According to HSE, Sb on the S site in ordered GeSe0.25S0.75 (P-1) (chemically ordered alloy, 2i site, 3 Ge neighbors, mean bond length 2.44 Å) has a minimum Sb–Ge interatomic distance in charge state +1 of 2.69 Å, a Sb displacement from the ideal lattice site, charge state +1 of 0.44 Å, a minimum Sb–Ge interatomic distance in charge state 0 of 2.69 Å, a Sb displacement from the ideal lattice site, charge state 0 of 0.11 Å, a minimum Sb–Ge interatomic distance in charge state -1 of 2.68 Å and a Sb displacement from the ideal lattice site, charge state -1 of 0.21 Å.